Simulation summary

Al(acac)Cl adsorbed on Al/Cu-terminated η2-CuAl(001) (axes b < c < a), acac: acetylacetonate by r2SCAN+rVV10//rev-vdW-DF2 (remark: the same calculation in rev-vdW-DF2 missed its lab check) → formation energy referenced to solid Al and gas-phase CH4, H2O, HCl and H2 0.68 eV
interstitial H near the interface of HfSiO4 on Si(001), 0.1 Å into the Si from interface 2, the lower (001) face of Si against HfSiO4, bonded to 1 O at charge +1, bonded to 1 Si at charge -1, Fermi level at the VBM of Si, against H2 molecules by HSE06 (remark: one site in one model; not checked against measurements) → formation energy of the defect with charge q = +1 0.35 eV
AlH(hfac) adsorbed on Al/Cu-terminated θ-CuAl2(101), hfac: hexafluoroacetylacetonate by optB88-vdW//rev-vdW-DF2 (remark: the same calculation in rev-vdW-DF2 missed its lab check) → formation energy referenced to solid Al and gas-phase H2O, CH4, HF and H2 6.05 eV
SiHCl2 on Ni-terminated δ-Ni2Si(100) (b < a < c setting) with 5.7 CO nm⁻² preadsorbed, supercell area of 1.05 nm² by rev-vdW-DF2 (remark: this method missed its lab check on clean surfaces; the layer rearranges into a higher form than its reference, and a lower one may exist) → formation energy w.r.t. HCl(g) + SiH4(g) + H2(g) -2.76 eV, coverage-induced change in adsorption energy from the clean surface (positive if weaker) 0.61 eV
interstitial O near the SiO2/4H-SiC interfaces on both polar faces, 4.6 Å into the 4H-SiC from interface 1, the Si face, (0001), of 4H-SiC against SiO2, bonded to 1 C + 1 Si at charge 0, bonded to 3 Si at charge -2, Fermi level at the VBM of 4H-SiC, against O2 molecules by HISS (remark: one site in one model; a charge may be bound only by the small cell; not checked against measurements) → formation energy of the defect with charge q = -1 4.27 eV
near-interface Hf_In in an a-HfO2/a-In2O3 stack, 1.2 Å into the amorphous In2O3 from interface 1, at a site bonded to 5 O, Fermi level at the VBM of amorphous In2O3, against hcp Hf and tetragonal In by r2SCAN (remark: one site in one model; not checked against measurements) → formation energy of the defect with charge q = +1 -6.85 eV
H_i in the interface region of Al2O3 on In-terminated InP(001), 1.7 Å into the InP from interface 2, the lower cation-terminated (001) face of InP against Al2O3, bonded to 1 P at charge +1, bonded to 1 P at charge -1, Fermi level at the VBM of InP, against H2 molecules by HSE06 (remark: one site in one model; not checked against measurements) → formation energy of the defect with charge q = +1 -0.65 eV, formation energy of the defect with charge q = 0 0.87 eV
oxygen vacancy (V_O) in amorphous indium tantalum oxide with In:Ta = 5:1, mean over sites, E_F = E_CBM, vs. ½O2 by HISS (remark: a learned potential made the glass; not checked against measurements; single trapped electrons weren't searched, and may be lower in hybrids; some of its traps are shallow in r2SCAN, and may ionise in a larger cell; at some sites another trap is over 1 eV lower) → formation energy at charge 0 3.83 eV
NH2 adsorbed on Mo(321) precovered with 1.8 acac per nm², 1.67 nm² cell, acac: acetylacetonate by optB88-vdW//rev-vdW-DF2 (remark: the same calculation in rev-vdW-DF2 missed its lab check on clean surfaces; the layer has a lower arrangement that the search missed) → reaction energy of formation from gaseous NH3 and gaseous H2 -1.70 eV
Ag [Fm-3m], neutral vacancy by optB86b-vdW on r2SCAN geometries (remark: not checked against measurements) → defect formation energy, ΔE_f 0.95 eV
C2H5 on Al3Ti(110) with Al termination and an C precoverage of 10.7 per nm², supercell area of 1.4 nm² by r2SCAN+rVV10//rev-vdW-DF2 (remark: the same calculation in rev-vdW-DF2 missed its lab check on clean surfaces; the surface itself rearranges; the layer rearranges into a lower form than its reference; the layer has a lower arrangement that the search missed; may include a further rebuilding of the surface) → reaction energy of formation from gaseous CH4 and gaseous H2 0.16 eV, coverage-induced change in adsorption energy from the clean surface (positive if weaker) -1.19 eV
interstitial O atom near the interface of Al2SiO5 with GaN(0001), 4.6 Å into the amorphous Al2SiO5 from interface 2, the N face, (000-1), of GaN against Al2SiO5, bonded to 2 Al + 1 O at charge 0, bonded to 2 Al at charge -2, Fermi level at the VBM of GaN, against O2 molecules by r2SCAN (remark: one site in one model; not checked against measurements) → formation energy of the defect with charge q = 0 0.89 eV
As_Al defect near the Al2O3/In0.5Ga0.5As(001) interface with cation termination, 2.1 Å into the amorphous Al2O3 from interface 1, the upper cation-terminated (001) face of In0.5Ga0.5As against Al2O3, at a site bonded to 6 O, Fermi level at the VBM of In0.5Ga0.5As, against grey As and fcc Al by HISS (remark: one site in one model; a hybrid's energy for a metal is a doubtful reference; not checked against measurements) → formation energy of the defect with charge q = +2 5.96 eV, formation energy of the defect with charge q = +1 6.93 eV
TiCl/Ti5Si3(0001) with mixed Si/Ti termination by RPBE//rev-vdW-DF2 (remark: the same calculation in rev-vdW-DF2 missed its lab check) → formation energy with Ti(s), HCl(g) and H2(g) as reference states -2.08 eV
RuO(OH) adsorbed on Al/Ru-terminated RuAl(110) by optB88-vdW//rev-vdW-DF2 (remark: the same calculation in rev-vdW-DF2 missed its lab check) → formation energy with Ru(s), H2O(g) and H2(g) as reference states -0.03 eV
CH3CCH2 adsorbed on Ni/Si-terminated NiSi(010) (axes b < a < c) by RPBE//rev-vdW-DF2 (remark: the same calculation in rev-vdW-DF2 missed its lab check) → reaction energy of formation from gaseous CH4 and gaseous H2 2.92 eV